DFT results

CsCl-type VRu was studied in rSCAN, where its formation energy per atom equals -0.28 eV/atom.